Computed values

| Compound | System | Functional | Remark | Result |
|---|---|---|---|---|
| elementary step MoOBr* + * → MoO* + Br* on Mo(321) | - | harmonic transition-state theory on r²SCAN+rVV10//rev-vdW-DF2 | the same calculation in rev-vdW-DF2 missed its lab check on barriers | log10 of the forward rate constant in s⁻¹ at 200 °C 12.2; log10 of the forward rate constant in s⁻¹ at 300 °C 12.2; log10 of the forward rate constant in s⁻¹ at 400 °C 12.2; log10 of the reverse reaction rate per site in s⁻¹ at unit coverages and 300 °C 8.8 |
| conversion of surface-bound cyclo[C(C(C)(CH3))CHCHC(C)CHCH] to cyclo[C(C(C)(CH3))CHCC(C)CHCH] by O adatoms, with OH* as co-product, on Ru(10-11) | - | harmonic transition-state theory on r²SCAN+rVV10//rev-vdW-DF2 | the same calculation in rev-vdW-DF2 missed its lab check on barriers | log10 of the site-normalized forward rate constant in s⁻¹ at unit coverages, 200 °C -3.8; log10 of the site-normalized forward rate constant in s⁻¹ at unit coverages, 300 °C -0.8; log10 of the site-normalized forward rate constant in s⁻¹ at unit coverages, 400 °C 1.3; log10 of the reverse reaction rate per site in s⁻¹ at unit coverages and 300 °C 4.1 |
| reaction AlH(N(CH3)2)2* → AlH(N(CH3)2)* + N(CH3)2* on Al/Sc-terminated Al3Sc(111) | - | harmonic transition-state theory on RPBE//rev-vdW-DF2 | - | log10 of the forward rate constant in s⁻¹ at 200 °C 5.3; log10 of the forward rate constant in s⁻¹ at 300 °C 6.7; log10 of the forward rate constant in s⁻¹ at 400 °C 7.7; log10 of the reverse reaction rate per site in s⁻¹ at unit coverages and 300 °C 9.6; log10 of the fraction of gas-phase collisions with the surface that lead to reaction at 300 °C -4.0 |
| elementary step SiFI* + * → SiI* + F* on tetragonal MoSi2(112) with Si termination | - | harmonic transition-state theory on r²SCAN+rVV10//rev-vdW-DF2 | the same calculation in rev-vdW-DF2 missed its lab check on barriers; the surface itself rearranges; no saddle was found on the path | log10 of the forward rate constant in s⁻¹ at 200 °C 5.2; log10 of the forward rate constant in s⁻¹ at 300 °C 6.7; log10 of the forward rate constant in s⁻¹ at 400 °C 7.7; log10 of the reverse reaction rate per site in s⁻¹ at unit coverages and 300 °C 3.4 |
| Si2H6(ads) → SiH3SiH2(ads) + H(ads) on acetylacetonate-covered Ir(111) (3.1 ligands/nm²) | 1.61 nm² cell, acac: acetylacetonate | harmonic transition-state theory on optB88-vdW//rev-vdW-DF2 | the same calculation in rev-vdW-DF2 missed its lab check on clean surfaces' barriers; it may split as it lands; the layer has a lower arrangement that the search missed; the barrier may be too high, as the path starts above the reactants' lowest state; the layer rearranges into a higher form than its reference, and a lower one may exist; the search may have missed a lower arrangement of the layer; the saddle is mainly another motion than the bond's breaking | log10 of the forward rate constant in s⁻¹ at 200 °C 4.4; log10 of the forward rate constant in s⁻¹ at 300 °C 5.6; log10 of the forward rate constant in s⁻¹ at 400 °C 6.4 |
| the reaction Al(N(CH3)2)* → Al* + N(CH3)2* on Al-terminated θ-CuAl2(001) | - | harmonic transition-state theory on optB88-vdW//rev-vdW-DF2 | the same calculation in rev-vdW-DF2 missed its lab check on barriers | log10 of the forward rate constant in s⁻¹ at 200 °C 7.7; log10 of the forward rate constant in s⁻¹ at 300 °C 8.7; log10 of the forward rate constant in s⁻¹ at 400 °C 9.4; log10 of the reverse reaction rate per site in s⁻¹ at unit coverages and 300 °C 7.8 |
| elementary step CO2* + * → CO* + O* on Rh(111) | - | harmonic transition-state theory on RPBE//rev-vdW-DF2 | the reactant is unbound in this method, so this means little | log10 of the forward rate constant in s⁻¹ at 200 °C 1.0; log10 of the forward rate constant in s⁻¹ at 300 °C 2.7; log10 of the forward rate constant in s⁻¹ at 400 °C 3.9 |
| surface reaction CoF2_ads → CoF_ads + F_ads on CoSi(100), Co/Si termination | - | harmonic transition-state theory on optB88-vdW//rev-vdW-DF2 | the same calculation in rev-vdW-DF2 missed its lab check on barriers; no saddle, as the path falls straight to the products | log10 of the forward rate constant in s⁻¹ at 200 °C 12.8; log10 of the forward rate constant in s⁻¹ at 300 °C 12.8; log10 of the forward rate constant in s⁻¹ at 400 °C 12.8; log10 of the reverse reaction rate per site in s⁻¹ at unit coverages and 300 °C 8.0 |
| reaction WH2(Cp)* → WH2* + (Cp)* on W(110) | - | harmonic transition-state theory on RPBE//rev-vdW-DF2 | DFT didn't follow the whole path | log10 of the forward rate constant in s⁻¹ at 200 °C -9.4; log10 of the forward rate constant in s⁻¹ at 300 °C -5.8; log10 of the forward rate constant in s⁻¹ at 400 °C -3.3; log10 of the reverse reaction rate per site in s⁻¹ at unit coverages and 300 °C -0.7 |
| elementary step *Ni(tmeda)Cl2 + *AlI2 → *Ni(tmeda)Cl + *AlClI2 on NiAl(110) (Al/Ni-terminated) | tmeda: tetramethylethylenediamine | harmonic transition-state theory on rev-vdW-DF2 | this method missed its lab check on barriers; further bonds break past the saddle | log10 of the site-normalized forward rate constant in s⁻¹ at unit coverages, 200 °C 12.5; log10 of the site-normalized forward rate constant in s⁻¹ at unit coverages, 300 °C 12.5; log10 of the site-normalized forward rate constant in s⁻¹ at unit coverages, 400 °C 12.6 |
| surface reaction Ni(CH2CHCH2)2* → Ni(CH2CHCH2)(CH2CHCH)* + H* on the Ni-terminated δ-Ni2Si(100) surface (axes b < a < c) | - | harmonic transition-state theory on optB88-vdW//rev-vdW-DF2 | the same calculation in rev-vdW-DF2 missed its lab check on barriers | log10 of the forward rate constant in s⁻¹ at 200 °C 7.6; log10 of the forward rate constant in s⁻¹ at 300 °C 8.6; log10 of the forward rate constant in s⁻¹ at 400 °C 9.3; log10 of the reverse reaction rate per site in s⁻¹ at unit coverages and 300 °C 8.7; log10 of the fraction of gas-phase collisions with the surface that lead to reaction at 300 °C 0.0 |
| CHNH2* → NH2* + CH* on Co/Si-terminated CoSi2(110) | - | harmonic transition-state theory on rev-vdW-DF2 | this method missed its lab check on barriers | log10 of the forward rate constant in s⁻¹ at 200 °C 1.3; log10 of the forward rate constant in s⁻¹ at 300 °C 3.4; log10 of the forward rate constant in s⁻¹ at 400 °C 4.9; log10 of the reverse reaction rate per site in s⁻¹ at unit coverages and 300 °C -3.9 |
| MoI* → Mo* + I* on Si-terminated Mo3Si(110) | - | harmonic transition-state theory on r²SCAN+rVV10//rev-vdW-DF2 | the same calculation in rev-vdW-DF2 missed its lab check on barriers | log10 of the forward rate constant in s⁻¹ at 200 °C 2.3; log10 of the forward rate constant in s⁻¹ at 300 °C 4.0; log10 of the forward rate constant in s⁻¹ at 400 °C 5.3; log10 of the reverse reaction rate per site in s⁻¹ at unit coverages and 300 °C 11.1 |
| dissociation of adsorbed TiHN into adsorbed TiN and H on N/Ti-terminated TiN(100) | - | harmonic transition-state theory on rev-vdW-DF2 | this method missed its lab check on barriers | log10 of the forward rate constant in s⁻¹ at 200 °C -0.9; log10 of the forward rate constant in s⁻¹ at 300 °C 1.6; log10 of the forward rate constant in s⁻¹ at 400 °C 3.4; log10 of the reverse reaction rate per site in s⁻¹ at unit coverages and 300 °C 10.1 |
| SiHOC(CH3)(CHC(CH3)(O))* → acac* + SiH* on Cu(111) | acac: acetylacetonate | harmonic transition-state theory on rev-vdW-DF2 | this method missed its lab check on barriers | log10 of the forward rate constant in s⁻¹ at 200 °C 4.6; log10 of the forward rate constant in s⁻¹ at 300 °C 6.0; log10 of the forward rate constant in s⁻¹ at 400 °C 7.0; log10 of the reverse reaction rate per site in s⁻¹ at unit coverages and 300 °C 10.4 |